- clean (111) surface of platinum, H2O adsorbed on a full inhibitor layer of butylphosphonic acid (bound by BuPO3H2 → PC4H10O3* + ½ H2; 4.8 per nm²), surface cell area 1.67 nm², p = 10 Pa: transition-state theory on rev-vdW-DF2//r²SCAN+rVV10 (remark: r2SCAN+rVV10 missed its lab check on layers' densities and losses) common logarithm of the fraction of sites occupied by the intact molecule at equilibrium at 250 °C, disregarding reactions -9.1
- amorphous SiO2 with 4.1 OH per nm², H2 adsorbed on a full inhibitor layer of dichlorodimethylsilane (bound by SiMe2Cl2 + H* → SiC2H6Cl* + HCl; 2.8 per nm²), 1.45 nm² cell, gas at 10 Pa: transition-state theory on optB88-vdW//r²SCAN+rVV10 (remark: r2SCAN+rVV10 missed its lab check on layers' densities and losses; one patch of a glass that a learned potential made; the slab has a lower form) common logarithm of the fraction of sites occupied by the intact molecule at equilibrium at 250 °C, disregarding reactions -7.3